First-principles data

Formula & Space group & Case & Theory & Remark & ¹⁷⁷Hf isotropic hyperfine parameter a_iso [MHz] & ¹⁷⁷Hf anisotropic hyperfine parameter b (A∥ = a + 2b) [MHz] \\
\hline
HfO2 & Pca21 & F on O's site next to F on O's site, charge +1, spin 1/2, on the O site with 3 Hf at a mean 2.10 Å and the O site with 3 Hf at a mean 2.10 Å, about C1 symmetry, nucleus: Hf with 5 O at 2.05 to 2.31 Å and 2 F at 2.17 to 2.31 Å, with the most spin & r2SCAN on HSE06 geometries & hardly checked against measurements for such a metal; this charge is never the stable one; the electron may be partly the host's own; the orbital term is left out, and may be large; the isotropic part lacks core polarization & -20.2 & 6.10 \\